| formula | space group | case | method | result |
|---|---|---|---|---|
| GaAl7N8 | Cm | Pd on Al's site, an ordered alloy, on the 2a site with 4 N neighbours at a mean 1.90 Å | DD-RSH-CAM | d<sub>NN</sub>(Pd–N) at q = +2 1.95 angstrom; Pd off-site displacement, q = +2 0.08 angstrom; d<sub>NN</sub>(Pd–N) at q = +1 1.97 angstrom; Pd off-site displacement, q = +1 0.04 angstrom; d<sub>NN</sub>(Pd–N) at q = 0 2.07 angstrom; Pd off-site displacement, q = 0 0.01 angstrom |
| YAl<sub>3</sub>N<sub>4</sub> | Cm | Pd at the Al position (Pd<sub>Al</sub>), ordered-alloy cell, site 2a, N coordination number 4, mean interatomic distance to these N atoms 1.95 Å | r²SCAN | d<sub>NN</sub>(Pd–N) at q = +3 1.82 angstrom; Pd off-site displacement, q = +3 0.60 angstrom; d<sub>NN</sub>(Pd–N) at q = +2 1.94 angstrom; Pd off-site displacement, q = +2 0.79 angstrom; d<sub>NN</sub>(Pd–N) at q = 0 1.98 angstrom; Pd off-site displacement, q = 0 0.21 angstrom |